Simulation summary

Formula	System	Method	Average bond distance between V and the carboxyl O of the ligand [Å]	Mean V–O(aqua) distance [Å]	Count of donated hydrogen bonds to outer-sphere water	Number of H-bonds accepted from outer-shell waters
[V(C₂O₄)(H₂O)₄]⁺ in aqueous solution	octahedral, triplet, ligand bound by 2 carboxyl O; ligand, in any protonation state: oxalate	B3LYP-D4/C-PCM with 12 explicit outer waters	2.003	2.041	8	4